First-principles data

a-InGaZnO$_4$ (low density, 5.53 g/cc), Ga atom (neighbours O at 1.80, 1.82 and 1.85 Å; nearest metal In at 2.99 Å; 2.03 Å from the defect) at an O vacancy (charge +1; the missing O was bonded to 3 In and 1 Ga; nearest metals In at 1.7 Å, Ga at 2.0 Å, In at 2.5 Å, In at 2.5 Å and Zn at 3.3 Å); r2SCAN (remark: a learned potential made the glass; this form is never the stable one in HSE06); net s spin on the atom (in its PAW sphere): 0.036 electrons; net p spin on the atom (in its PAW sphere): 0.059 electrons; net d spin on the atom (in its PAW sphere): 0.015 electrons